Calculations on ZnTe (F-43m) at 6.25% N occupancy of the Te site (1.1×10²¹ N atoms per cm³) (periodic array of neutral dopants, at the undoped r2SCAN+rVV10 lattice, no spin-orbit coupling) with HSE06 on r2SCAN geometries (remark: not checked against measurements) yield a depth of EF below the valence-band edge for rigid undoped-host bands with the same hole count of 0.255 eV and a g(EF) of the undoped host in the rigid-band model at equal hole concentration of 6.8e+21 per eV per cm³. Calculations on the reaction Al(Me-amd)Cl2* → Al(Me-amd)Cl* + Cl* on Al/Cu-terminated η2-CuAl(001) (axes b < c < a) (Me-amd: N,N'-dimethylacetamidinate) with rev-vdW-DF2 yield a breaking Al-Cl bond distance at the TS of 3.28 Å, an abs(ν_imag) at the TS, rigid slab of 50 cm^-1, a Q_ads^TS (Bader, net) of -1.66 e and a change in forward activation energy on including zero-point energy of -0.02 eV. With HSE06, we obtain for Nb_{In} in ordered In0.5Al0.5P (P-4m2) (remark: a charge may not be stable) a maximum stable charge state, q_max of 2 e and a minimum stable charge q_min of -1 e. With PBEsol, we obtain for the band of the rock of CH3 bonded to Si (the 2nd highest in wavenumber of 3 such; one mode per cell) at the reacting site before the step O-H* + HfCl4 → O-HfCl3* + HCl on (101) surface of low cristobalite (SiO2) carrying 2.4 Me3SiO and 2.4 OH groups per nm² (1.6 nm² cell) (remark: not checked against measurements; one of several forms of this termination; less sure, as it couples to atoms that were held) an integrated IR absorption intensity per cell, polarised along the surface normal of 0.2 km/mol. Calculations on Ca_{Hf} in ordered Hf0.5Zr0.5O2 (P21) (an ordered alloy) with HSE06 (remark: a further charge may be stable) yield a maximum stable charge state, q_max of 0.00 e and a minimum stable charge q_min of -2 e. Calculations on F_{O} in α-Al2O3 (R-3c) (net spin 1 μB at charge 0 and 0 μB at charge -1) with r2SCAN (remark: one charge is never the lowest (negative U); it has rearranged away from the named sites; one vibration describes it poorly; from an extrapolated curve; such barriers missed their lab check, and real ones can be far lower) yield a classical electron capture barrier at charge 0 from the configuration coordinate diagram of 0.39 eV, a Marcus-theory energy barrier to electron capture, initial charge 0 of 0.24 eV and a Marcus-theory energy barrier to hole capture, initial charge -1 of 1.60 eV. With binary-encounter-Bethe (BEB) theory on Hartree-Fock orbitals with an ωB97M-V threshold, we obtain for gaseous SbH2(OSiMe3) (name: dihydrido(trimethylsiloxo)antimony) (remark: not checked against measurements) an electron ionization (EI) cross-section peak energy of 70 eV. With CCSD(T)//ωB97X-D3(BJ), we obtain for the gas-phase dissociation BCl3(PMe3) → BCl3 + PMe3 (remark: not checked against measurements) a bond dissociation energy at 0 K of 1.28 eV.